{"compound": "the second transition state in the aqueous cleavage of the Si-O bond of Si(OH)3-OPO(OH)2 (a cluster model of phosphosilicate glass) by F⁻", "system": "3 further explicit waters, etchant at 1 mol/L, associative path; at this point: Si-O breaks", "method": "ωB97M-V/SMD//B3LYP-D4", "Wiberg bond index of the Si–O bond to the leaving group": 0.21, "net atomic charge of the silicon centre from intrinsic atomic orbitals [e]": 1.95, "charge of the departing O atom in the intrinsic atomic orbital basis [e]": -1.02}
{"compound": "Pca2_1 ZrO2 (111) slab in vacuum (5 cation layers)", "system": "1×2 slab, polar c axis, OH⁻ and H⁺ adsorbed on the positive and negative faces respectively, 1 of each per 92 Å² cell", "method": "r2SCAN+rVV10", "remark": "not checked against measurements", "relative energy of the parent bulk polymorph, referenced to bulk monoclinic P21/c [meV per cation]": 34.8}
{"compound": "trigonal Te", "space_group": "P3121", "system": "N on Te's site", "method": "r2SCAN+rVV10", "Bader charge of the N atom in charge state -1 [e]": -1.19}
{"compound": "the reaction cyclo[CCH2CH2CHCHCH2CH2CH]* → cyclo[CCH2CH2CHCHCHCH2CH]* + H* on Rh(211)", "method": "rev-vdW-DF2", "remark": "this method missed its lab check", "activation energy from the adsorbed reactant [eV]": 0.43}